Calculated properties

[rev-vdW-DF2] NbOCl3 (space group #136), external pressure of 3 GPa: hole effective mass (harmonic mean over directions) = 1.266 m0
[DFT (r2SCAN)] ThAu2Al2 (space group #129), -1.5% isotropic strain within the (110) plane: DOS near EF (about ±0.2 eV) = 0.368 states/eV per atom, energy difference ΔE with respect to the unstrained lattice = 5.697 meV per atom, average in-plane stress (σxx + σyy)/2 (tensile > 0) = -2.974 GPa
[DFT-PBE] Fe2HfSi2 (space group Pbcm), -3% biaxial strain in the (100) plane (remark: doubtful): energy difference ΔE with respect to the unstrained lattice = 33.04 meV per atom
[DFT (LDA)] SrCaHf2O6 (space group #123) (remark: doubtful): hole effective mass (harmonic mean over directions) = 1.206 m0
[DFT (r2SCAN)] SrCaRu2O6 (space group #121): calculated band gap = 0.00 eV
[DFT-PBE] Rb2Sr2Cl3I3 (space group Pmmm): volume per atom = 45.4 Å^3/atom
[DFT-PBE] Al6N3AsP2 (space group #157) (remark: doubtful: it includes the strain energy of another functional's geometry): E_f = -0.63 eV/atom
[PET-OMat-S (machine-learned potential)] ZrTiSi4 (space group F222), +1.6% uniaxial strain along [010], other dimensions held: energy difference ΔE with respect to the unstrained lattice = 2.548 meV per atom, axial stress under uniaxial loading (tensile positive) = 3.258 GPa
[GFN1-xTB (tight binding)] NbWS4 (space group #187): volume per atom = 16.8 Å^3/atom
[DFT-PBE] NbMoN2 (space group P-6m2), at 5 GPa: volume per atom = 10.4 Å^3/atom
[PET-OMat-S (machine-learned potential)] Ti2SiGeO8 (space group Imm2), -2% biaxial strain in the (001) plane: energy difference ΔE with respect to the unstrained lattice = 8.459 meV per atom, average in-plane stress (σxx + σyy)/2 (tensile > 0) = -7.198 GPa
[PET-MAD-S 1.6 (machine-learned potential)] Li2VNbO6 (space group R3): elastic stiffness coefficient c44 = 35.18 GPa, Hill-averaged Poisson ratio = 0.293, longitudinal acoustic velocity (polycrystalline average) = 6.319 km s⁻¹, vt (polycrystal) = 3.421 km s⁻¹, elastic Debye temperature θD = 528.0 K